Computed values

Q: What does rev-vdW-DF2 give for a Ga_In center (next to 1 In and 3 Te) in In2TeSe (space group P-6m2) (substitution level 1/16)?
A: The substitution energy is -0.07 eV.

Task: estimate the PBEsol result for a Te_Se center in Hf4AlC2Se (space group P-6m2) (substitution level 1/4).
Answer: substitution energy 1.81 eV

Task: estimate the TM result for a W_Ag center in AgNCO (space group P21/m) (substitution level 1/8) (remark: doubtful: it includes the strain energy of another functional's geometry).
Answer: substitution energy 4.54 eV

Q: What does WC give for a Nb_Sc center (next to 10 In and 2 Sc) in Sc3In7 (space group P-1) (substitution level 1/9) (remark: doubtful: it includes the strain energy of another functional's geometry)?
A: The substitution energy is 1.36 eV.

Q: What does PET-OMat-S+D3(BJ) (machine-learned potential) give for an Y_La center (6-fold site) in La4Ti3O12 (space group R-3) (substitution level 1/12)?
A: The substitution energy is 0.18 eV.

Q: What does PET-OMAD-S (machine-learned potential) give for Bi substituting for Sn in Au3SnSb2 (space group I4/mmm) (1 in 5)?
A: The substitution energy is 0.26 eV.

Task: estimate the MACE-MPA-0 (machine-learned potential) result for a Te_Si center (site 4 of 5) in carborundum (space group P3m1) (substitution level 1/20).
Answer: substitution energy 5.02 eV

Q: What does LDA give for an Al_Sn center in Mg9GaSn2 (space group P4/mmm) (substitution level 1/8) (remark: doubtful: it includes the strain energy of another functional's geometry)?
A: The substitution energy is 0.55 eV.

Q: What does PBEsol give for a Mg_Bi center in CoBiAsO5 (space group P-1) (substitution level 1/4)?
A: The substitution energy is -2.71 eV.

Task: estimate the PBEsol result for Al substituting for Si (site 2 of 3) in Mg9Si5 (space group P63/m) (1 in 10).
Answer: substitution energy 0.68 eV

Task: estimate the PBEsol result for a Nb_V center in Ag2VAsO6 (space group P-1) (substitution level 1/4).
Answer: substitution energy -0.96 eV

Task: estimate the OFR2 result for an In_Ta center in D022 tantalum trialuminide (space group I4/mmm) (substitution level 1/9) (remark: doubtful: it includes the strain energy of another functional's geometry).
Answer: substitution energy 3.33 eV

Q: What does HSE06 give for Sc substituting for Zn (site 2 of 2) in Zn3Ta2O8 (space group C2/c) (1 in 6)?
A: The substitution energy is -2.72 eV.

Q: What does r2SCAN+SOC give for a Mo_Ta center in TaTi3Si2Ge2 (space group Pmm2) (substitution level 1/4) (remark: doubtful: it includes the strain energy of another functional's geometry)?
A: The substitution energy is 0.33 eV.

Task: estimate the MACE-MPA-0 (machine-learned potential) result for a Pd_Ag center in Sc4AgCu2Ga (space group R-3m) (substitution level 1/4).
Answer: substitution energy -1.35 eV

Q: What does r2SCAN give for a Cd_In center (3-fold site) in diindium sulfide (space group R-3m) (substitution level 1/16)?
A: The substitution energy is -0.21 eV.